CrLaCl₂F₄ (space group I4/mmm) / PBEsol+U (remark: doubtful: the cell and its end members may not have kept one structure) / ΔE_mix vs. Fm3̄m LaCrF₆ and Fm3̄m LaCrCl₆ -8.091 meV atom⁻¹